First-principles data

- gaseous GaMe2Cl, name: chlorodimethylgallium: binary-encounter-Bethe (BEB) theory on Hartree-Fock orbitals with an ωB97M-V threshold (remark: not checked against measurements) peak electron-impact total ionization cross section (TICS) 11.9 Å², electron energy at the ionization cross section maximum 73 eV
- rhodium (Rh), Cr_Rh defect: DFT-PBEsol (remark: it may have changed its form; this method missed its lab check) ΔEf at a hydrostatic volume change ΔV/V0 = -1.5% -59 meV, formation energy shift under -2% in-plane biaxial strain on (111) -130 meV, formation energy shift under +2% in-plane biaxial strain on (111) 90 meV
- diffusion of the Si self-interstitial along the Σ3 (111)[1-10] symmetric tilt grain boundary in fluorite NiSi2: DFT-PBEsol (remark: not checked against measurements; the defect's lowest form includes an antisite, and might come apart) excess migration barrier over bulk for the easiest direction -0.19 eV, migration barrier in the easiest direction minus the bulk's, plus the segregation energy -3.85 eV
- TiN(001)/amorphous HfO2/TiN(001), O atom (bonded to 3 Hf at 2.07 to 2.18 Å; 4.1 Å into the amorphous HfO2 from the electrode's outer plane) in a stack: r²SCAN ΔSCF (remark: atoms' shifts narrowly missed their lab check; one small model of the interface; the stack has a lower, rebuilt form; the oxide's binding energies are probably too high) O 1s binding energy relative to the Fermi level, calibrated to one measured line 531.17 eV
- interstitial O in a non-crystalline In-Ga-Zn mixed oxide (In:Ga:Zn = 2:1:1 by moles of metal), at a site where it rests at charge 0 as a peroxide ion, with O bonded to Ga at 1.87 Å, In at 2.22 Å, and O bonded to Zn at 2.12 Å, In at 2.13 Å, In at 2.50 Å, Fermi level at the conduction band minimum, against ½O2: DD-PBE0 (remark: a learned potential made the glass; not checked against measurements, and a related check on crystals missed; one site in one model) defect formation energy E^f[X^q] for q = 0 1.29 eV
- H adsorbed on clean W(110), coverage 14.2 nm⁻², removal of one surface atom as W(g), A = 0.85 nm² per surface cell: rev-vdW-DF2//r²SCAN+rVV10 (remark: not checked against measurements; an upper bound) E_removal (easiest site found, any ligands from the surface) 10.02 eV
- a Si dangling bond (backed by two Si and one Ge) near the interface of SiO2 on Si0.5Ge0.5(001) strained to Si, 0.8 Å into the Si0.5Ge0.5 from interface 2: HISS (remark: one site in one model; shallow levels aren't counted) lowest-energy charge state with the Fermi level at the Si0.5Ge0.5 valence band edge 0.00 e, charge state with the lowest formation energy for EF at the CBM of Si0.5Ge0.5 -1 e
- NP-SnPdLa, r2SCAN cell and atomic positions, with c > a > b: r²SCAN with spin–orbit coupling + Boltzmann transport with a constant mean free path (remark: the same calculation in r2SCAN missed its lab check) ordinary RH (B ∥ a, B → 0, 295 K) 5.16 ×10⁻¹⁰ m³/C, ordinary low-field Hall coefficient RH for B ∥ b at 295 K (negative for electrons) -4.90 ×10⁻¹⁰ m³/C, ordinary Hall coefficient R0 in the low-field limit (T = 295 K, H ∥ c, negative for electrons) 3.68 ×10⁻¹⁰ m³/C, orientation-averaged normal Hall coefficient at 295 K (low field, negative for n-type conduction) 1.31 ×10⁻¹⁰ m³/C
- antipolar orthorhombic Hf0.5Zr0.5O2 (Pbca) with 3.12 cat.% La, 3.12 cat.% Ga and charge-compensating oxygen vacancies (1.56% of O sites), fully relaxed, single Hf15Zr15LaGaO63 SQS: DFT-PBEsol (remark: not checked against measurements) short lattice constant of the pseudocubic cell 5.010 angstrom, intermediate pseudocubic lattice parameter 5.072 angstrom, longest pseudocubic lattice parameter 5.233 angstrom
- EtSH adsorbed on amorphous HfO2 with 6.7 F per nm², intact molecule, surface coverage 0.84 nm^-2: ωB97M-V//r²SCAN+rVV10 (remark: not checked against measurements; one small patch, and a learned potential made the glass; the surface is metastable, as it has a lower form) adsorption energy (negative if bound) -1.12 eV
- 4H-silicon carbide, V_Si-V_Si pair, h-site Si next to h-site Si, N↑ − N↓ equivalent to 6 μB with defect charge -2 and 5 μB with defect charge -3, not the ground-state form but a metastable one at charge -2: r²SCAN + one-dimensional multiphonon theory with HSE06 coupling (remark: the same atoms are lower as another defect; the spin is unsure; the pair isn't bound at some charges; other routes probably dominate; such values missed their lab check badly, and real capture can be far faster) σn(T = 300 K) for direct multiphonon capture of an electron at a defect of charge -2 1.6e-23 cm²
- thermal ALD growth of IrSi on the Si-terminated IrSi(011) surface (indexed with b < a < c) from sequential pulses of Ir(acac)(CO)2 and then SiH3Cl, doses: 10 Pa for 2 s then 100 Pa for 10 s, with 5 s purges, acac: acetylacetonate: a mean-field microkinetic model on RPBE//rev-vdW-DF2 (worse than guessing on published processes) (remark: this model missed its lab check; growth from the precursor alone may be false; the precursor already loosens a ligand as it lands; the model has no sink for the precursor's carbon, so any that stays limits growth; no sign that the precursor is stable; some by-products' volatility is assumed; saturation is unsure, as dense layers rebuild the surface) upper temperature limit of the ALD window (scanned from 50 to 400 °C) 400 °C